First-principles data

| Formula | Space group | Case | Functional | Remark | Result |
|---|---|---|---|---|---|
| Ge(100)-(2×1), with one OH and one H on each dimer, and every OH on the same side of the row | - | reaction O-H* + AlCl3 → O-AlCl2* + HCl (first ligand exchange), 1.28 nm² cell | r²SCAN+rVV10 | this method missed its lab check on barriers | activation barrier (from the adsorbed state) 0.89 eV; transition-state energy (relative to the separated reactants) -1.48 eV; reverse barrier (from an intermediate) 0.21 eV; overall barrier (largest rise from any state to a later one, desorption included) 1.12 eV |
| gas-phase dissociation SeH(OiPr) → Se(OiPr) + H | - | - | r²SCAN-D4//ωB97X-D3(BJ) | not checked against measurements | bond dissociation energy at 0 K 2.85 eV |
| free-standing HfO₂ slab (parent phase: tetragonal P42/nmc, orientation: (110), cation layers: 6) | - | orientation given for a 3.6 × 3.6 × 5.2 Å bulk cell, 1 × 2 nitrogen atoms replacing 1 × 3 oxygen atoms per 26 Å² cell on each face | r²SCAN+rVV10 | not checked against measurements; it may have no barrier to the lower form; only metastable; the k-mesh can miss a band edge | electron affinity (from the bulk band edge, mean of both faces) 3.33 eV |
| gas-phase dissociative ionization e⁻ + Ru(Me-amd)2(CO)2 → Ru(Me-amd)2(CO) + CO⁺ + 2 e⁻ | - | Me-amd: N,N'-dimethylacetamidinato | ωB97M-V//ωB97X-D3(BJ) | not checked against measurements | thermochemical threshold energy at 0 K 15.87 eV |
| cyclo[CH(O)CH₂CH₂CHCHCH₂CH₂CH](ads) on Cu(111) | - | - | optB88-vdW//rev-vdW-DF2 | the same calculation in rev-vdW-DF2 missed its lab check | formation energy (against H2O(g), CH4(g) and H2(g)) 7.97 eV |
| HfZrO₄ | No. 7 | C on the O site (CO), polar orthorhombic phase, Hf and Zr in alternate (001) planes, charge +3, spin 1/2, on the O site with 2 Hf and 2 Zr at a mean 2.19 Å, about C1 symmetry, nucleus: Zr with 6 O at 2.06 to 2.19 Å and 1 C at 2.32 Å, 2.32 Å from the atom with the most spin | PBEsol on HSE06 geometries | - | quadrupole coupling eQVzz/h of ⁹¹Zr 17.6 MHz; net spin on the atom (in its Voronoi cell) 0.085 electrons |
| Au substituting for Si at the Σ13 (510)[001] symmetric tilt grain boundary in diamond-cubic Si | - | most stable site, charge 0, one solute atom per 1.51 nm² | r2SCAN | - | shortest Au-Si distance from the solute 2.46 Å; Bader charge of the Au solute -0.94 e; Hirshfeld magnetic moment of the Au solute 0.14 μB; Voronoi volume of the Au solute 23.6 Å³ |
| Hf(OiPr)4 adsorbed on α-cristobalite SiO2(101) with 2.4 OSiMe3 and 2.4 OH per nm² | - | coverage 0.61 per nm², intact | ωB97M-V//r²SCAN+rVV10 | not checked against measurements; one of several forms of this termination; counts from the monomer, though the vapour can be largely dimers | adsorption energy (negative if bound) -1.02 eV |
| TiI2 adsorbed on Si-terminated C54-TiSi2(111) | - | - | optB88-vdW//rev-vdW-DF2 | the same calculation in rev-vdW-DF2 missed its lab check | formation energy (against Ti(s), HI(g) and H2(g)) -4.00 eV |
| beta-Si₃N₄ | - | Zn on the Si site (ZnSi), most stable geometry for each charge state | r2SCAN | not checked against measurements | lowest principal value of the elastic dipole (positive if it expands the crystal) (charge -2, Fermi level at the valence band top) 11.0 eV; middle principal value of the elastic dipole (positive if it expands the crystal) (charge -2, Fermi level at the valence band top) 16.4 eV; highest principal value of the elastic dipole (positive if it expands the crystal) (charge -2, Fermi level at the valence band top) 17.0 eV |
| 2H-AlN | - | Cr on the Al site (CrAl) | r²SCAN with HSE06 band edges | less sure for a partly filled d or f shell; a charge may not be stable; an unsure finite-size correction; the host's gap may be too narrow; this method missed its lab check | transition level above valence band (+3/+2) 0.18 eV; transition level below conduction band (+3/+2) 5.41 eV |
| Si dangling bond back-bonded to two N and one O near the Si₂N₂O/Si(001) interface | - | d_int = 3.5 Å (in a-Si₂N₂O, from interface #1) | HSE06 | one site in one model; one charge is only metastable; this method missed its lab check | vertical level above valence band of Si (charge +1 to 0) 1.17 eV; relaxation energy after the vertical transition (charge +1 to 0) 1.62 eV; mass-weighted displacement ΔQ between the charge states (+1/0) 2.3 amu^½ Å |
| Cu adatom on a free-standing 1H-WS₂ monolayer containing a single top-layer S vacancy | - | at the highest point of the minimum-energy path through the sheet | r²SCAN+rVV10 | - | deformation energy of the sheet 6.35 eV |
| clean molybdenum (110) surface | - | reaction [S]* + MoO2Cl2 → Cl* + [S]MoO2Cl* at a full inhibitor layer of hexanethiol (bound by HexSH → C6H13* + S* + ½ H2; 2.6 per nm²), cell footprint 1.54 nm² | optB88-vdW//r²SCAN+rVV10 | not checked against measurements | reaction energy (from the separated reactants to the adsorbed products) -2.01 eV; reaction energy (from the separated reactants to the separated products) 3.52 eV |
| Br₂-induced oxidation in water of the Ge–Te linkage in a GeH₂(OH)–TeGeH₃ cluster representing GeTe | - | 3 extra explicit H2O, [etchant] = 1 M, multistep oxidation, not the lowest path found | LC-ωPBE-D3(BJ)/SMD//B3LYP-D4 | this method missed its lab check; rough, as a constrained structure stands in for a saddle | Gibbs energy barrier at 25 °C (largest rise from the reactants or any minimum reached first) 43.8 kJ/mol |
| N on Si's site in free-standing monolayer MoSi2N4 | - | - | rev-vdW-DF2 | such values missed their lab check | transition level above valence band (+1/0) -0.78 eV; transition level below conduction band (+1/0) 2.55 eV; transition level relative to the vacuum level (+1/0) -6.36 eV; transition level above valence band (0/-1) 0.79 eV; transition level below conduction band (0/-1) 0.97 eV; transition level relative to the vacuum level (0/-1) -4.79 eV |